Computed values

[r2SCAN meta-GGA] NpNi2Si2 (neptunium nickel silicide) (space group I4/mmm, no. 139), +2.25% (110) biaxial strain: magnetic moment = 0.10 μB/atom
[DFT (PBEsol)] Mn2Pd3Ni3 intermetallic (space group Pmmm, no. 47): magnetic moment = 1.20 μB/atom
[M06-SX] BaIrPtO6 (barium iridium platinum oxide) (space group P312, no. 149), +1% (0001) biaxial strain: magnetic moment = 0.33 μB/atom
[BLYP+U+SOC] NdAlSi2 (space group P-3m1): magnetic moment = 0.76 μB/atom
[optB86b-vdW+U+SOC] PbFCl-type gadolinium oxide chloride, [001] axis strained uniaxially by -1.5%: magnetic moment = 2.32 μB/atom
[PBEsol+SOC] NpFe2Si2 (neptunium iron silicide) (space group I4/mmm, no. 139): magnetic moment = 0.42 μB/atom
[DFT-LDA] HgMnCl6 (space group C2/m): magnetic moment = 0.37 μB/atom
[OFR2] Fe3Co2Pt6Ni intermetallic (space group Amm2, no. 38): magnetic moment = 1.30 μB/atom
[AM05] Nb2NiLaO7Cl (space group P4/mmm, no. 123): magnetic moment = 0.06 μB/atom
[r2SCAN meta-GGA] Fe4NiGa2 intermetallic (space group R-3m, no. 166), (0001) biaxial strain, ε∥ = +1.5%, ε⊥ = 0: magnetic moment = 1.46 μB/atom
[TM] FePdMn2N (space group P4/mmm): magnetic moment = 1.99 μB/atom
[HSE06 hybrid DFT] PuNaCO5 (space group P6_3/mmc, no. 194): magnetic moment = 0.38 μB/atom
[DFT (PBEsol)] SmAg2Zn intermetallic (space group R-3m, no. 166): magnetic moment = 1.50 μB/atom
[r2SCAN meta-GGA] Sc4Fe2O (scandium iron oxide) (space group I4/mmm, no. 139): magnetic moment = 0.29 μB/atom
[HSE06 hybrid DFT] Cs2NpI6 (space group Fm-3m): magnetic moment = 0.33 μB/atom
[N12] B20 chromium monogermanide, [111] axis strained uniaxially by +1.5%: magnetic moment = 0.35 μB/atom
[MGGAC] Na2AlNiO4 (sodium aluminum nickel oxide) (space group P2/m, no. 10), at a pressure of 2 GPa (remark: not the ground state): magnetic moment = 0.00 μB/atom
[rMS-RPBEl] Fe3CoAl4 intermetallic (space group P4/mmm, no. 123), at a pressure of 2 GPa: magnetic moment = 0.22 μB/atom
[r2SCAN+SOC] vanadium(IV) oxide (space group Fm-3m, no. 225), in the unit cell of WO2: magnetic moment = 0.33 μB/atom
[HSE06 hybrid DFT] Co2Pt2Ni3Al7 (space group P4/mmm), +2% biaxial strain in the (001) plane (remark: doubtful: the cells may be in different spin or electronic states, so their differences needn't come from the stated change): magnetic moment = 0.14 μB/atom
[DFT (PBEsol)] Ti2Co7 intermetallic (space group C2/m, no. 12) (remark: doubtful: it relaxed to a cell whose proportions differ from the given one's by over 8%): magnetic moment = 0.82 μB/atom
[r2SCAN meta-GGA] Mn2Rh3Ge (manganese rhodium germanide) (space group P6_3/mmc, no. 194) (remark: not the ground state): magnetic moment = 1.48 μB/atom
[HSE06 hybrid DFT] NpP2 (neptunium phosphide) (space group P4/nmm, no. 129): magnetic moment = 1.02 μB/atom
[r2SCAN meta-GGA] CoAg3Cu4 intermetallic (space group P2/m, no. 10): magnetic moment = 0.24 μB/atom